Within PBE, monoclinic InAlGaN3 (space group Cm) (remark: doubtful) is found to have a hole mass (harmonic mean over directions) of 0.480 m_e.
Within r²SCAN, orthorhombic Ba3ZrTi2O9 (space group Amm2) ((001) plane strained biaxially by -1%) (remark: doubtful: the result may have an error that comes from the set-up or the analysis) is found to have a hole mass (harmonic mean over directions) of 1.371 m_e.